DFT (r2SCAN) run on La3GaN (space group Cmcm), (131) surface finished: work function = 2.6 eV
DFT (r2SCAN) run on AgAu2 (0001) surface (space group P-3m1, no. 164) finished: work function = 5.0 eV
DFT (r2SCAN) run on LaNi2Al3 (11-21) surface (space group P6/mmm, no. 191), spin-unpolarized finished: work function = 3.7 eV
DFT-PBEsol run on Li4RhH4 (space group I4/m), (101) surface finished: work function = 2.8 eV
DFT (r2SCAN) run on Ti2V2C3 (201) surface (space group C2/m, no. 12) finished: work function = 3.7 eV
DFT (r2SCAN) run on FeNiP (110) surface (space group Pnma, no. 62) finished: work function = 4.8 eV
DFT (r2SCAN) run on HfTi2N3 (10-1) surface (space group C2/m, no. 12) finished: work function = 2.5 eV
DFT (r2SCAN) run on TiBeSi (11-24) surface (space group P63/mmc, no. 194) finished: work function = 4.4 eV
r²SCAN+rVV10 run on AuI (010) surface (space group Cmcm, no. 63) finished: work function = 5.0 eV
DFT (r2SCAN) run on Sc5As2S (001) surface (space group Pnma, no. 62) finished: work function = 3.2 eV
r²SCAN+rVV10 run on Zr3TiO (space group Pm-3m), (310) surface finished: work function = 3.3 eV
DFT (r2SCAN) run on MnFe4Co2Al (001) surface (space group Pmma, no. 51) finished: work function = 3.8 eV
DFT (r2SCAN) run on Ca3Ir2 (11-20) surface (space group R-3, no. 148) finished: work function = 2.4 eV
DFT (r2SCAN) run on La5CSb3 (21-30) surface (space group P63/mcm, no. 193) finished: work function = 3.5 eV
DFT (r2SCAN) run on Y5Rh4 (101) surface (space group Pnma, no. 62) finished: work function = 3.2 eV
DFT (r2SCAN) run on CuAu-I-type MnPt (110) surface finished: work function = 4.5 eV